First-principles data

transition-state theory on r2SCAN+rVV10 run on vitreous MgSiO3, reaction Mg-O + NH3 → Mg-NH2 + H-O of one molecule with one Mg-O bond, one site picked for a low TS, d(Mg–O) = 1.91 Å, CN(attacked Mg) = 5 O, CN(leaving O) = 1 Si + 2 Mg, angles to the bond at O = 88°, 170° (remark: not checked against measurements; a learned potential made the glass; other bonds change too; may be several orders of magnitude too high; the search is unsure in glasses with a metal; the attacked bond doesn't fully break; no tunnelling or back reaction) finished: log10(r/s⁻¹) for the per-bond rate r at 25 °C and an equilibrium gas pressure of 1 bar = -6.3